DFT results

[PBEsol] cubic diamond (C), substitutional H, neutral, off-center H, 1 unpaired electron (remark: its small supercell probably lowers the symmetry; from a small supercell, whose images affect the defect strongly): distance from H to C (the 4th nearest C among the neighbors of H and of its starting site) = 1.97 Å, stretching force constant between H and C (the 4th nearest C among the neighbors of H and of its starting site) = 1.0 eV/Å²